Computed values

PBEsol predicts that the step along [1-11] on the (110) surface of WSi2 (C11b structure, unreconstructed, one layer high, from the vicinal (2 1 -1) surface with terraces 5.9 Å wide, lowest-energy edge termination in PBEsol at midway chemical potentials, whose least coordinated atom is Si with 5 neighbours, stoichiometric, for the W atom with 7 neighbours within 3.13 Å) has a displacement Δz from the ideal bulk site along the outward normal of the vicinal surface of -0.15 Å, an average bond length change relative to bulk of -2.4 % and a mean energy of the filled d states (E_F set to zero) of -2.34 eV.

PBEsol gives the open step along [1-100] on the (0001) surface of Ru (P63/mmc, hexagonal) (average over 10-fold coordinated Ru atoms (neighbors within 3.15 Å) and both alternating single-layer steps on the unreconstructed stepped (1 1 -2 14) surface with 9.4 Å wide terraces) a displacement Δz from the ideal bulk site along the outward normal of the vicinal surface of 0.01 Å, an average bond length change relative to bulk of -0.3 % and a mean energy of the filled d states (E_F set to zero) of -2.87 eV.

PBEsol predicts that the B step (close-packed, with a triangular microfacet) on the (111) surface of NiSi2 (fluorite structure, unreconstructed, terrace ending in a whole Si-Ni-Si layer, one layer high, from the vicinal (553) surface with terraces 14.3 Å wide, lowest-energy edge termination in PBEsol at midway chemical potentials, whose least coordinated atom is Ni with 6 neighbours, stoichiometric, for the Ni atom with 6 neighbours within 2.80 Å) has a displacement Δz from the ideal bulk site along the outward normal of the vicinal surface of -0.19 Å, an average bond length change relative to bulk of -1.8 % and a mean energy of the filled d states (E_F set to zero) of -2.95 eV.

PBEsol gives the step along [001] on the (110) surface of MoSi2 (C11b structure, unreconstructed, one layer high, from the vicinal (320) surface with terraces 11.3 Å wide, mean over the Si atoms with 6 neighbours within 3.13 Å) a displacement Δz from the ideal bulk site along the outward normal of the vicinal surface of 0.00 Å and an average bond length change relative to bulk of -0.4 %.

PBEsol gives the A step (close-packed, with a square microfacet) on the N-ended (111) surface of TiN (Fm-3m) (unreconstructed, one layer high, from the vicinal (113) surface with terraces 4.3 Å wide, second lowest-energy edge termination in PBEsol at midway chemical potentials, whose least coordinated atom is Ti with 3 neighbours, with 1.3 fewer N atoms per period than the crystal and its terraces would have, for the Ti atom with 5 neighbours within 2.53 Å) a displacement Δz from the ideal bulk site along the outward normal of the vicinal surface of -0.03 Å, an average bond length change relative to bulk of -0.3 % and a mean energy of the filled d states (E_F set to zero) of -3.12 eV.

r2SCAN gives the (110) surface of IrAl (Pm-3m) (16.9 Å slab, relaxed in the 1×1 cell, cut between atomic planes 2.12 Å apart, with Ir and Al outermost on both sides, for the outermost Al atom) an out-of-plane displacement Δz from the bulk site (positive outward) of 0.12 Å, a displacement parallel to the surface from the ideal bulk site of 0.00 Å, a Bader charge of 1.88 e and a shortest Al-Ir interatomic distance of 2.6 Å.

PBEsol predicts that a kink in the B step (close-packed, with a triangular microfacet) on the (111) surface of Rh (Fm-3m, cubic) (non-reconstructed (9 11 5) vicinal model, 6.7 Å between kinks, 7.7 Å terraces, Rh site with CN = 8 for r_cut = 3.20 Å) has a displacement Δz from the ideal bulk site along the outward normal of the vicinal surface of -0.09 Å, an average bond length change relative to bulk of -1.3 % and a mean energy of the filled d states (E_F set to zero) of -2.48 eV.

PBEsol gives the B step (close-packed, with a triangular microfacet) on the (111) surface of CoSi2 (fluorite structure, unreconstructed, terrace ending in a whole Si-Co-Si layer, one layer high, from the vicinal (331) surface with terraces 7.6 Å wide, third lowest-energy edge termination in PBEsol at midway chemical potentials, whose least coordinated atom is Co with 4 neighbours, with 1 fewer Si atom per period than the crystal and its terraces would have, for the Si atom with 8 neighbours within 2.76 Å) a displacement Δz from the ideal bulk site along the outward normal of the vicinal surface of -0.10 Å and an average bond length change relative to bulk of -1.9 %.

PBEsol gives the open step along [11-2] on the (111) surface of Al (Fm-3m) (unreconstructed, one layer high, from the vicinal (132) surface with terraces 5.7 Å wide, for the Al atom with 6 neighbours within 3.41 Å) a displacement Δz from the ideal bulk site along the outward normal of the vicinal surface of -0.13 Å and an average bond length change relative to bulk of -2.6 %.

PBEsol predicts that a kink in the step along [001] on the (110) surface of Mo (Im-3m, cubic) (unreconstructed, from vicinal (10 5 -1), kink spacing 7.8 Å, terrace width 6.6 Å, averaged over Mo atoms with coordination number 11 (cutoff 3.25 Å)) has a displacement Δz from the ideal bulk site along the outward normal of the vicinal surface of -0.04 Å, an average bond length change relative to bulk of -0.3 % and a mean energy of the filled d states (E_F set to zero) of -2.27 eV.

PBEsol gives the B step (close-packed, with a triangular microfacet) on the (111) surface of Ir (Fm-3m) (unreconstructed, one layer high, from the vicinal (221) surface with terraces 7.8 Å wide, for the Ir atom with 7 neighbours within 3.25 Å) a displacement Δz from the ideal bulk site along the outward normal of the vicinal surface of -0.14 Å, an average bond length change relative to bulk of -2.4 % and a mean energy of the filled d states (E_F set to zero) of -2.92 eV.

PBEsol predicts that the step along [001] on the (110) surface of Ta (Im-3m) (unreconstructed, one layer high, from the vicinal (320) surface with terraces 11.6 Å wide, for the Ta atom with 11 neighbours within 3.41 Å) has a displacement Δz from the ideal bulk site along the outward normal of the vicinal surface of 0.03 Å, an average bond length change relative to bulk of -0.1 % and a mean energy of the filled d states (E_F set to zero) of -1.56 eV.

PBEsol predicts that the step along [011] on the Al-ended (100) surface of NiAl (Pm-3m, cubic) (unreconstructed, one layer high, from the vicinal (3 -1 1) surface with terraces 6.1 Å wide, third lowest-energy edge termination in PBEsol at midway chemical potentials, whose least coordinated atom is Al with 4 neighbours, with 1 more Al atom per period than the crystal and its terraces would have, for the Al atom with 9 neighbours within 2.98 Å) has a displacement Δz from the ideal bulk site along the outward normal of the vicinal surface of 0.02 Å and an average bond length change relative to bulk of 1.0 %.

r2SCAN predicts that the (100) surface of TiO2 (P42/mnm) (rutile-type structure, 18.4 Å slab, relaxed in the 1×1 cell, cut between atomic planes 0.50 Å apart, with O outermost on both sides, for the Ti atom 0.98 Å below the outermost atom) has an out-of-plane displacement Δz from the bulk site (positive outward) of -0.03 Å, a displacement parallel to the surface from the ideal bulk site of 0.11 Å, a Bader charge of 2.28 e and a shortest Ti-O interatomic distance of 1.834 Å.

r2SCAN gives the (110) surface of RuAl (Pm-3m, cubic) (slab thickness 16.9 Å, 1×1 surface unit cell, geometry optimized, interplanar distance at the cut 2.11 Å, mixed Ru/Al termination on both faces, Al at depth 0.02 Å from the uppermost atom) (remark: r2SCAN probably overstates the clean faces' magnetism) an out-of-plane displacement Δz from the bulk site (positive outward) of -0.04 Å, a displacement parallel to the surface from the ideal bulk site of 0.00 Å, a Bader charge of 1.64 e, a shortest Al-Ru interatomic distance of 2.562 Å and a magnetic moment on the atom of 0.01 μ_B.

PBEsol gives the A step (close-packed, with a square microfacet) on the (111) surface of Al3Sc (L12 structure, unreconstructed, one layer high, from the vicinal (223) surface with terraces 11.6 Å wide, second lowest-energy edge termination in PBEsol at midway chemical potentials, whose least coordinated atom is Al with 7 neighbours, with 0.33 fewer Sc atoms per period than the crystal and its terraces would have, mean over the Al atoms with 9 neighbours within 3.46 Å) a displacement Δz from the ideal bulk site along the outward normal of the vicinal surface of 0.15 Å and an average bond length change relative to bulk of 1.0 %.